Calculated properties

[r2SCAN+rVV10 with HSE06 band edges] orthorhombic Fe3C(010)/monoclinic La2Si2O7(001) interface (remark: this method failed a lab check: a barrier's change between two metals on one substrate): n-type Schottky barrier height = 2.88 eV, p-type Schottky barrier height = 4.07 eV